Calculated properties

K4U3ZrS8 (R-3m); r2SCAN+rVV10; electrons per atom (filled shells, K 3p): 6.0; band centre from the Fermi level (filled shells, K 3p): -15.36 eV; electrons per atom (filled shells, U 6d): 2.2; electrons per atom (filled shells, U 5f): 3.0; band centre from the Fermi level (filled shells, U 5f): -0.99 eV; electrons per atom (filled shells, Zr 4d): 2.7
Fe7Sb10O18Cl8 (P-1); r2SCAN+U+rVV10; magnetic moment: 0.09 μB per atom